Computed values

| formula | space group | method | result |
|---|---|---|---|
| Sr2BiNiO6 | P21/c | r²SCAN+U | second-order elastic constant C46 7.6 GPa |
| Li2NaICl6 | P1 | r²SCAN+rVV10 shifted to the HSE06 gap | direct absorption onset at α = 1 μm⁻¹ 3.31 eV; calculated absorption threshold measured from the band-gap energy 0.17 eV; direct absorption onset at α = 10 μm⁻¹ 3.74 eV; α_dir(589 nm) 0.00 per μm; ideal PCE at 0.5 μm absorber thickness (direct transitions only) 2.1 % |
| Ni4MnEr | F-43m | r2SCAN | net magnetic moment excluding 4f moments 5.62 μB per formula unit; μ₀M (excl. 4f moments) 0.82 T; P(EF) in % without 4f magnetic moments -72 |
| RhZnAl4 | I41/amd | r2SCAN | color coordinate L* 76; a* value 15; b* coordinate in CIELAB colour space 6; metric chroma C*ab 16 |
| AlFeMn | P4/nmm | r2SCAN | ΔHf -0.19 eV per atom |
| TaSrAsO6 | P312 | r2SCAN | O 2p PDOS per atom integrated over occupied states 5.0; centre of gravity of the occupied O 2p states with respect to the top of the valence band -1.96 eV |
| V5Mg8O16 | P1 | r²SCAN+U shifted to the HSE06 gap | long-wavelength refractive index 2.02; clamped-ion dielectric permittivity ε(∞) 4.07; RI at 589 nm 2.28; long-wavelength Δn 0.250; 589 nm birefringence 0.765; direct absorption onset at α = 1 μm⁻¹ 1.98 eV |
| Ti3S4 | P63/m | r2SCAN | K0 79 GPa |